DFT results

Within PBEsol, trigonal Si2CGe [No. 156] is found to have a DOS near E_F (about ±0.2 eV) of 0.260 states/eV per atom and an average Fermi velocity of 5.763 10⁵ m/s.

Within PBEsol, the (010) surface of WMo [Cmmm] (8.9 Å film) is found to have a DOS near E_F (about ±0.2 eV) of 0.811 states/eV per atom.